Computed values

Within LAK on r2SCAN geometries, an O vacancy holding one H (charge 0; as H on metal; the missing O was bonded to 3 Ga; nearest metals Ga at 1.8 Å, Ga at 1.9 Å, Ga at 2.1 Å, Ga at 3.1 Å and Ga at 3.3 Å) in amorphous Ga2O3 (remark: not checked against measurements; a learned potential made the glass; this form is never the stable one in HSE06) is found to have an rms EPR linewidth ΔB_rms (whole pattern, In, Ga and H hyperfine structure) of 108.0 mT, a standard deviation of the full EPR spectrum due to In, Ga and H hyperfine splittings excluding the largest-contributing nucleus of 46.8 mT and a participation ratio (PR) of the spin density as a fraction of a roughly 180-atom cell of 0.041.
Al/Ir-terminated IrAl(110) with adsorbed AlI3 was studied in optB88-vdW//rev-vdW-DF2 (remark: the same calculation in rev-vdW-DF2 missed its lab check), where its adsorption energy, with more negative values meaning stronger binding equals -3.19 eV and its formation energy referenced to solid Al and gas-phase HI and H2 equals -6.14 eV.
Within RPBE//rev-vdW-DF2, SiH2Cl* dissociation to SiHCl* + H* at the (111) surface of copper (remark: not checked against measurements) is found to have a reaction energy with each species adsorbed separately of 0.02 eV.
A surface Si atom (bonded to 4 Ni and Si, and to Si of the adsorbate; 0.1 Å above the adsorbate-free surface's top heavy atom) beside reacted SiF4 (split into F3Si (on Si) and F (on Si)) on clean NiSi(010) (Pnma setting, b the shortest axis) (surface coverage 0.89 nm⁻²) was studied in r2SCAN ΔSCF on r2SCAN+rVV10 geometries (remark: its lab check passed, but had no case like this; the thin slab distorts; the surface is metastable, as it has a lower form; other products may be lower), where its Si 2p3/2 XPS peak position on a Fermi-referenced binding-energy scale calibrated with one measured line equals 99.04 eV, its EB(Si 2p3/2) − EB(substrate Si 2p3/2) equals -0.52 eV, its Si 2p3/2 CLS in the initial-state approximation, relative to the substrate peak equals -0.57 eV and its final-state relaxation term in BE(Si 2p3/2) − BE(substrate Si 2p3/2) equals 0.05 eV.
gaseous W(CO)(PH3) (name: carbonyl(phosphine)tungsten) was studied in ωB97M-V//ωB97X-D3(BJ), where its spin multiplicity of the ground state equals 3.
A C atom (in C12H13Ru; bonded to H and 2 C, and to 2 Ru of the surface; one of 2 alike) of reacted (benzene)(1,3-cyclohexadiene)ruthenium (split into C12H13Ru (on Ru) and H (on Ru)) on clean Ru(0001) (surface coverage 0.99 nm⁻²) was studied in PBEsol ΔSCF on r2SCAN+rVV10 geometries (remark: its lab check passed, but had no case like this; other products may be lower), where its C 1s XPS peak position on a Fermi-referenced binding-energy scale calibrated with one measured line equals 284.82 eV.
Within PBE0-D3(BJ)/SMD//B3LYP-D4 with no outer waters, the aqueous conversion of [Ni(C2H6O7P2)(H2O)4] (octahedral, triplet, ligand bound by 2 phosphoryl O, protonated at alcohol O and phosphoryl O ×2) to [Ni(C2H6O7P2)(H2O)5] (octahedral, triplet, ligand bound by 1 phosphoryl O, protonated at alcohol O and phosphoryl O ×2) (balanced by liquid water; ligand, in any protonation state: 1-hydroxyethane-1,1-diphosphonate) (remark: not checked against measurements) is found to have a Gibbs energy change under standard-state conditions at 25 °C of 19.4 kJ mol⁻¹.
the reaction in which OH⁻ cleaves the Hf–N bond of Hf(OH)3-NHHf(OH)3, a model fragment of an oxidised hafnium nitride surface, in an aqueous medium (3 extra explicit H2O, [etchant] = 1 M, hydrolysis pathway) was studied in PBE0-D3(BJ)/SMD//B3LYP-D4 (remark: this method missed its lab check; the change with temperature is unreliable; the metal has fewer neighbors than in many solids, so may react far more easily than its film; the metal may hold too few waters; ωB97M-V's barriers on metals are below measured ones; forms with a further bridge, which can be much lower, were left out), where its decadic logarithm of the Eyring–Polanyi rate per bond in s⁻¹ at 80 °C with etchant at 1 mol dm⁻³ equals 6.8.
[Cu(C3H4N2)(OH)]⁰(aq) (linear, singlet, ligand bound by 1 ring N, protonated at ring N; ligand, in any protonation state: imidazole) was studied in B3LYP-D4/C-PCM with no outer waters, where its copper–ring nitrogen bond length equals 1.888 Å and its Cu–O(hydroxide) bond distance equals 1.845 Å.
Mo(C6H6)2 adsorbed on the Mo (321) facet was studied in rev-vdW-DF2, where its shortest bond from adsorbate Mo to surface Mo equals 2.59 Å, its closest C(ads)–Mo(surf) contact equals 2.16 Å, its longest intra-adsorbate Mo-C bond length equals 2.69 Å and its length of the longest C-C bond within the adsorbed species equals 1.52 Å.
Within harmonic transition-state theory on optB88-vdW//rev-vdW-DF2, the reaction ScI* → Sc* + I* on Al/Sc-terminated Al3Sc(111) (remark: the same calculation in rev-vdW-DF2 missed its lab check on barriers; no saddle was found on the path) is found to have a log₁₀ of the forward rate constant kf (s⁻¹) at 200 °C of 3.6, a log₁₀ of the forward rate constant kf (s⁻¹) at 300 °C of 5.4, a log₁₀ of the forward rate constant kf (s⁻¹) at 400 °C of 6.6 and a log10 kb (s⁻¹ per site, unit coverages) at 300 °C of 13.0.
ZrCp(NMe2)3 adsorbed on bare Si(100), with buckled dimers (p(2×2)) (molecularly adsorbed at 0.85 per nm²) was studied in r2SCAN+rVV10 (remark: partly dissociated, with a bond stretched by over 18%), where its shortest bond length between an Zr atom of the adsorbate and an Si atom of the surface equals 3.10 Å, its shortest bond length between an N atom of the adsorbate and an Si atom of the surface equals 1.87 Å, its largest Zr-N bond length change upon adsorption equals 0.405 Å, its largest Zr-C bond length change upon adsorption equals 0.066 Å and its largest C-N bond length change upon adsorption equals 0.038 Å.
Within HSE, vanadium on S's site in free-standing monolayer 2H-MoS2 (remark: such sites, shapes and spins missed their lab check) is found to have a d_min(V–S) in charge state +1 of 2.50 Å, a Bader charge of the V atom in charge state +1 of 1.07 e, a d_min(V–Mo) in charge state 0 of 2.62 Å, a Bader charge of the V atom in charge state 0 of 1.02 e, a d_min(V–Mo) in charge state -1 of 2.65 Å and a Bader charge of the V atom in charge state -1 of 0.91 e.
A pair made of an O vacancy and a B atom occupying a Si lattice site in quartz (SiO2) in P3221 (charge 0, spin 1/2, about C1 symmetry, nucleus: O with 2 Si at 1.61 to 1.63 Å, 1.63 Å from the atom with the most spin) was studied in HSE, where its oxygen-17 hyperfine interaction tensor eigenvalue closest to zero equals -37.7 MHz, its ¹⁷O A-tensor eigenvalue of intermediate magnitude equals -38.8 MHz, its ¹⁷O principal hyperfine coupling constant (largest in magnitude) equals -76.2 MHz and its core correction A1c to the ¹⁷O Fermi-contact hyperfine coupling equals 9.28 MHz.
Within r2SCAN+rVV10, Zn-doped polar orthorhombic ZrO2 (Pca2₁) with Zn on 3.12% of cation sites and charge-compensating vacancies on 1.56% of O sites ((111) film, -2% biaxial strain, one Zr31ZnO63 SQS) is found to have a Bader charge of Zn (average) of 1.37 e, a Bader charge of Zr (average) of 2.68 e and a Bader charge of O (average) of -1.34 e.
SiMe4 adsorbed on bare Ir(111) (molecularly adsorbed at 0.98 per nm²) was studied in rev-vdW-DF2 (remark: the same calculation in r2SCAN+rVV10 missed its lab check), where its Ead (negative values indicate attraction to the surface) equals -0.44 eV.
O at an interstitial site in GaN (total spin moment of 1 μB in the -1 charge state and 0 μB in the -2 charge state, with a metastable structure in the -1 charge state) was studied in HSE06 + one-dimensional multiphonon theory (remark: one charge is never the lowest (negative U); the carrier changes its orbital on the way; from an extrapolated curve; other routes probably dominate; depends on where the coupling is taken; such values missed their lab check badly, and real capture can be far faster), where its σp(T = 300 K) for direct multiphonon capture of a hole at a defect of charge -2 equals 4.6e-19 cm², its σp(T = 150 K) for direct multiphonon capture of a hole at a defect of charge -2 equals 1.9e-19 cm², its σp(T = 450 K) for direct multiphonon capture of a hole at a defect of charge -2 equals 1.4e-18 cm², its hole trapping coefficient at room temperature via direct multiphonon emission, trap charge state -2 prior to capture equals 4.6e-12 cm³/s and its thermal activation energy of σp near 300 K, hole capture by the defect in charge state -2 equals 0.06 eV.
the gas-phase dissociative ionization e⁻ + Ni(CO)3(NCMe) → Ni(CO)2(NCMe) + CO⁺ + 2 e⁻ (NCMe: acetonitrile) was studied in ωB97M-V//ωB97X-D3(BJ) (remark: not checked against measurements), where its 0 K thermochemical limit for the reaction equals 15.11 eV.
Within RPBE on rescaled r2SCAN geometries, a free-standing (111) nanofilm (thickness 1.07 nm) of AlNi in Pm-3m (13-atomic-layer slab, Al termination on both surfaces, 300 K, current ∥ [1-21]) (remark: not checked against measurements) is found to have a ballistic electrical conductance per unit transverse length of 9.89 G₀/nm, a ballistic conductance normalised to cross-sectional area of 0.701 ×10¹⁵ S/m², a ratio of ballistic conductance per cross-sectional area to that of the bulk of 0.691 and a bulk-normalized conductivity (CRTA, same τ as bulk) of 0.712.
Within RPBE, an O vacancy near the interface of a HfO2 and SiO2 bilayer on Si(001), HfO2 outermost (0.3 Å into the Si from interface 1, the upper (001) face of Si against SiO2, total charge 0, reaction: Si-Si + H2O → Si-OH + H-Si) (remark: one path at one site in one model; not checked against measurements) is found to have an initial-state energy on the reaction path, measured from the bare neutral site and isolated H2O of -0.96 eV, an energy of the transition state with respect to the neutral site plus free H2O of 2.14 eV and a final-state energy relative to the isolated neutral site and gas-phase H2O of 0.72 eV.
Within r2SCAN-D4//ωB97X-D3(BJ), the gas-phase dissociative electron attachment e⁻ + AgCp → Ag⁻ + Cp (remark: not checked against measurements) is found to have a 0 K thermochemical limit for the reaction of 0.24 eV.
Within r2SCAN-D4/SMD//B3LYP-D4, the aqueous reaction HF + H14N6Si4 (SMILES N[Si]1(N)N[SiH2]N[SiH2]N[SiH2]N1) → SiF(NH2)2(NHSiH2NHSiH2NHSiH2NH2) (undissociated molecules at 1 mol/L in pure water, no explicit solvent) (remark: checked against only a few measurements; the continuum hydrates HF too weakly) is found to have a ΔrG(25 °C) of -62.8 kJ mol⁻¹.
An O atom (bonded to 2 In and 2 Zn; 3.13 Å from the defect) at an O vacancy holding one H (charge +1; as H on metal; the missing O was bonded to 2 In and 2 Zn; nearest metals Zn at 1.9 Å, In at 2.0 Å, In at 2.4 Å, Zn at 2.5 Å and Zn at 3.8 Å) in InGaZnO4 in the amorphous phase was studied in r²SCAN (remark: such values missed their lab check; a learned potential made the glass), where its NQCC C_Q for ¹⁷O equals -3.21 MHz and its asymmetry ηQ of the quadrupole coupling tensor equals 0.07.
the rutile SnO2 (112)[1-10] symmetric tilt grain boundary was studied in GGA-PBEsol (remark: not checked against measurements), where its specific grain boundary energy equals 1.336 J/m^2.